## AlN, C-Ga pair (C(N)–Ga(Al)), charge +1, spin 1, about C1 symmetry, nucleus: Al with 3 N at 1.85 to 1.86 Å and 1 C at 2.09 Å, 2.09 Å from the atom with the most spin
r2SCAN on HSE06 geometries results
aluminum-27 nuclear quadrupole coupling eQV_zz/h: 12.8 MHz
Voronoi spin population of the atom: 0.068 electrons